| Formula | Space group | Case | Method | Remark | Calculated VBM–CBM gap [eV] |
|---|---|---|---|---|---|
| FeCr2Se4 | C2/m | - | HSE06 | - | 0.75 |
| Pd2ZnSi2 | C2/m, no. 12 | - | HSE12 | - | 0.00 |
| HfZrGe2O8 | P-1, no. 2 | - | r2SCAN | - | 3.25 |
| Sc6Ge2PTe3 (010) surface | C2/m, no. 12 | film 17.7 angstroms in thickness | HISS | - | 0.00 |
| Ti5WRu6 | - | (001) surface slab, ~13 Å thick ({110} of the parent cubic lattice) | HSE06 | - | 0.00 |
| NaPbIrH6 (110) surface | F-43m, no. 216 | film 5.2 angstroms in thickness | HSE06 | - | 2.95 |
| Fe5Sn | C2/m | - | HSE12s | - | 0.00 |
| NbFeSe2 | P21/c | sheet, 1 layer | LDA | - | 0.00 |
| ZrMnP (010) surface | Pnma, no. 62 | film 7.2 angstroms in thickness | HSE12 | - | 0.00 |
| KScTi2O6 (001) surface | C2/c, no. 15 | film 8.8 angstroms in thickness | PBEsol | - | 3.33 |
| LaY5N6 | C2/m, no. 12 | - | PBEsol | doubtful: the gap is so narrow that the bands may be crossed or inverted | 0.11 |
| SrTeF6 (100) surface | C2/m, no. 12 | film 4.5 angstroms in thickness | HSE06 | - | 5.07 |
| Au2In | - | (101) surface slab, approximately 9 Å thick, with Sn on the outermost In sites | HSE06 | - | 0.00 |
| Sc2Ru3Al | Cmmm | (100) surface, 4.3 Å film | PBEsol | - | 0.00 |
| CsNaPo (100) surface | P4/nmm, no. 129 | film 8.0 angstroms in thickness | HSEsol | - | 1.85 |
| Cd3S2Te (100) surface | Imm2, no. 44 | film 8.5 angstroms in thickness | PBEsol+D3(BJ) | - | 1.59 |